Within DFT (r2SCAN), zirconium trisulfide (P2₁/m, monoclinic) (+4.5% [001]/[010] shear strain) is found to have a mean electron mass of 0.73 electron masses.
Within r2SCAN+D3(BJ), Pb4H6Cl10Si4 (P-1) is found to have a mean electron mass of 0.99 electron masses.
Within MGGAC, carbon disulfide (P4₂/mnm, tetragonal) (at 0.5 GPa) (remark: doubtful) is found to have a mean electron mass of 1.15 electron masses.
Within hybrid DFT (HSE06), LiScPb₂O₆ (R3, rhombohedral) is found to have a mean electron mass of 0.39 electron masses.